First-principles data

## tetragonal Pb2SbVO6 (P4/mmm, no. 123)
r2SCAN meta-GGA results
remark: doubtful: it includes the strain energy of another functional's geometry
formation energy from the elements: -1.68 eV/atom